compound & space group & method & D(E$_F$) [per eV per atom] \\
\hline
Sc3NiIr2 & P4/mmm & r²SCAN & 0.45 \\
Pu(BH4)2 & R-3m & r²SCAN & 0.019 \\